DFT results

crystal	symmetry	method	ΔH_mix relative to LiTaO3 (R-3c) and NaTaO3 (R-3c) [meV per atom]
sodium lithium tantalum oxide NaLiTa2O6	#155	DFT (r2SCAN)	19.68